amorphous mixed oxide of indium, gallium and zinc in the atomic proportions 1:4:1, Ga atom (bonded to 4 O at 1.81 to 1.89 Å), non-defective cell, melt-quench realization 1 by r2SCAN (remark: such values missed their lab check; a learned potential made the glass; the sign means little, as η is near 1) → C_Q (e²qQ/h) of ⁷¹Ga -15.3 MHz, asymmetry ηQ of the quadrupole coupling tensor 0.91
amorphous Ga2O3, O atom (neighbours Ga at 1.89 Å (which has 5 O), Ga at 1.90 Å (4 O), Ga at 1.93 Å (4 O); 3.84 Å from the defect) at an O vacancy (charge +2; the missing O was bonded to 3 Ga; nearest metals Ga at 1.7 Å, Ga at 2.0 Å, Ga at 2.0 Å, Ga at 3.0 Å and Ga at 3.5 Å) by LAK with a full core hole on r2SCAN geometries (remark: such values missed their lab check; a learned potential made the glass; includes a lasting rearrangement of the glass) → defect-induced shift of the same atom's O K-edge onset 0.34 eV, O K-edge XAS spectral centroid relative to that of the same atom in the absence of the defect -0.47 eV
gas-phase protolysis Ru(EtCp)(dmpd) + HI → Ru(EtCp)I + Hdmpd, Hdmpd: 2,4-dimethyl-1,3-pentadiene, dmpd: 2,4-dimethylpentadienyl by transition-state theory with Eckart tunneling on r2SCAN-D4//ωB97X-D3(BJ) (remark: the same calculation in ωB97M-V missed its lab check on rates; a far lower saddle may exist) → log₁₀[k∞(100 °C)/(cm³ molec⁻¹ s⁻¹)] -17.3, log₁₀[k∞(200 °C)/(cm³ molec⁻¹ s⁻¹)] -15.2, log₁₀[k∞(300 °C)/(cm³ molec⁻¹ s⁻¹)] -14.8, log₁₀[k∞(400 °C)/(cm³ molec⁻¹ s⁻¹)] -14.7
tetragonal (P42/nmc) HfO2 doped with 25 at.% Zr (cation basis), zero pressure, one Hf24Zr8O64 SQS by r2SCAN+rVV10 → shortest pseudocubic lattice parameter 5.055 angstrom, intermediate pseudocubic lattice constant 5.055 angstrom, pseudocubic long-axis length 5.184 angstrom
reduced-density amorphous InGaZnO4 (ρ = 5.24 g cm⁻³), O atom (bonded to 1 In, 1 Ga and 1 Zn at 1.82 to 2.06 Å), non-defective cell, melt-quench realization 1 by HSE06 on r2SCAN geometries (remark: such values missed their lab check; a learned potential made the glass) → C_Q(¹⁷O) 5.63 MHz
nitrogen incorporated in place of oxygen in an amorphous In-Ga-O network (In-to-Ga ratio of 1 to 1), O site originally coordinated by two Ga at 1.90 and 1.92 Å and one In at 2.24 Å by r2SCAN (remark: a learned potential made the glass; not checked against measurements, and a related check on crystals missed; one site in one model; may include the glass's own relaxation; includes a lasting rearrangement of the glass) → charge-state transition level (+/-) referenced to the VBM 0.94 eV
exchange reaction InCl3(g) + Si2H6(g) → InHCl2(g) + SiH3SiH2Cl(g) by ωB97M-V//ωB97X-D3(BJ) → Eckart tunnelling factor κ at 100 °C for the highest TS 1.1, Eckart tunnelling factor κ at 200 °C for the highest TS 1, Eckart tunnelling factor κ at 300 °C for the highest TS 1, Eckart tunnelling factor κ at 400 °C for the highest TS 1
Ir_6 adsorbed on pristine rutile TiO2(110), lowest-energy flat-lying configuration by r2SCAN+rVV10 (remark: the program warned about an electronic state; depends on the slab's thickness) → smallest Ir-Ir separation within the cluster 2.29 angstrom, shortest bond length to surface O 2.14 angstrom, Q_Bader of the cluster 0.80 e, Hirshfeld-partitioned net spin moment on the supported cluster 1.8 μB, adhesion energy of the cluster to the support, without cluster relaxation energy (positive = attractive) 7.40 eV
dissociative (e,2e) reaction of gas-phase SbOBr3 leading to neutral SbBr3 and the O⁺ ion by r2SCAN-D4//ωB97X-D3(BJ) (remark: not checked against measurements) → thermochemical threshold at 0 K 16.18 eV
TiN(111) with θ(O) = 1 at the next N sites and θ(H) = 1/3 on top of the O, reaction O-H* + WF6 → O-WF5* + HF, lateral cell area: 0.93 nm² by RPBE//r2SCAN+rVV10 (remark: r2SCAN+rVV10 missed its lab check on barriers; crowded by its periodic images; the adsorbed molecule is an ion) → activation energy from the adsorbed state 1.35 eV
the gas-phase silylation Rh(CH2CHCH2)(CO)2 + SiH4 → Rh(SiH3)(CO)2 + CH3CHCH2 by transition-state theory with Eckart tunneling on CCSD(T)//ωB97X-D3(BJ) (remark: not checked against measurements; its basis overbinds saddles with such heavy atoms, so the barrier is probably too low) → log₁₀[k∞(100 °C)/(cm³ molec⁻¹ s⁻¹)] -20.1, log₁₀[k∞(200 °C)/(cm³ molec⁻¹ s⁻¹)] -18.6, log₁₀[k∞(300 °C)/(cm³ molec⁻¹ s⁻¹)] -17.6, log₁₀[k∞(400 °C)/(cm³ molec⁻¹ s⁻¹)] -16.9
amorphous In2O3, In atom (bonded to 6 O; 2.84 Å from the defect) at interstitial H (charge -1; as a hydroxyl; nearest metals In at 2.6 Å, In at 2.7 Å, In at 2.8 Å, In at 2.8 Å and In at 3.1 Å) by r2SCAN (remark: such values missed their lab check, which had only other elements; a learned potential made the glass; it may ionize in a larger cell; metals trap two of the electrons, and in HSE06 such forms are almost never as stable as charge +1; includes a lasting rearrangement of the glass) → ¹¹⁵In C_Q -186 MHz, asymmetry ηQ of the quadrupole coupling tensor 0.40
zinc-blende indium phosphide (F-43m), Fe(In), neutral charge state, spin magnetic moment 5 μB by HSE06 (partly with r2SCAN force constants) + T-matrix and Boltzmann transport (remark: the same calculation in r2SCAN missed its lab check; leaves out scattering by the defect's spin or reorientation) → critical defect concentration for a 10% drop in κL at 300 K 1.1e+19 cm⁻³, critical defect concentration for a 50% drop in κL at 300 K 1.4e+20 cm⁻³
alpha-alumina (R-3c), Be(Al), charge -1, atom: O with 1 Be at 1.63 Å and 3 Al at 1.85 to 1.97 Å, 1.6 Å from the defect by r2SCAN ΔSCF (remark: such values missed their lab check) → O 1s core-level shift relative to the perfect crystal -0.34 eV, O 1s initial-state CLS vs. defect-free bulk -0.36 eV, screening contribution to the O 1s binding-energy shift with respect to the pristine crystal 0.02 eV
amorphous mixed oxide of indium, gallium and zinc in the atomic proportions 2:3:1, O atom (bonded to 3 In; 3.29 Å from the defect) at an O vacancy (charge +2; the missing O was bonded to 2 In, 1 Ga and 1 Zn; nearest metals Ga at 1.7 Å, Zn at 2.1 Å, In at 2.4 Å, In at 2.5 Å and In at 3.5 Å) by r2SCAN (remark: not checked against measurements; a learned potential made the glass; includes a lasting rearrangement of the glass; without the cell's charged background, about 0.2 eV higher per unit of positive charge; with the core hole its sign may differ) → O 1s binding energy shift in the initial-state approximation, relative to the O mean in the pristine film -0.66 eV, O 1s binding energy shift in the initial-state approximation, relative to the same atom without the defect 0.08 eV
polar orthorhombic (Pca21) ZrO2 with Ge on 6.25% of the cation sites, (001) film at +1% biaxial strain, one quasi-random Zr30Ge2O64 cell by r2SCAN+rVV10 → Born effective charge Z* of Ge (average) 4.45 e, Born effective charge Z* of Zr (average) 5.36 e, Born effective charge Z* of O (average) -2.65 e